α-cristobalite SiO2(101) with 4.9 single silanols per nm², reaction O-InEt2* + NH3 → O-InEt(NH2)* + C2H6 (co-reactant's ligand exchange; following O-H* + InEt3 → O-InEt2* + C2H6; the grafted In is bonded to one O and one OH of the surface), 1.63 nm² cell | transition-state theory on HSE06-D3(BJ)//r2SCAN+rVV10 with a CCSD(T) cluster correction (remark: r2SCAN+rVV10 missed its lab check on barriers; a lower path may exist) | log10(r/s⁻¹) per free site from the gas at 1 Torr and 100 °C: -4.2 | log10(r/s⁻¹) per free site from the gas at 1 Torr and 200 °C: -2.7 | log10(r/s⁻¹) per free site from the gas at 1 Torr and 300 °C: -1.8 | log10(r/s⁻¹) per free site from the gas at 1 Torr and 400 °C: -1.0 | log10 surface reaction rate constant (s⁻¹, from the adsorbed state, 100 °C): -3.8 | log10 surface reaction rate constant (s⁻¹, from the adsorbed state, 200 °C): -0.2